DFT results

Sc3SnN (space group Pm-3m)
functional: RPA on RPBE's orbitals, for r2SCAN's lowest face
surface energy by the RPA: 1.33 J/m²

AuY2Ge (space group Amm2)
functional: RPA on RPBE's orbitals, for r2SCAN's lowest face
surface energy by the RPA: 1.11 J/m²

Hf3Mg5 (space group P-6m2)
functional: RPA on RPBE's orbitals, for r2SCAN+rVV10's lowest face
surface energy by the RPA: 0.79 J/m²

PdMoTi2 (space group P4/mmm)
functional: RPA on RPBE's orbitals, for r2SCAN+rVV10's lowest face
surface energy by the RPA: 2.24 J/m²